{"formula": "CsSr2NpO5", "sg": "Immm", "xc": "DFT (r2SCAN)", "electron effective mass along the c axis [m_e]": 17, "electron effective mass m_e* along the b direction [m_e]": 44}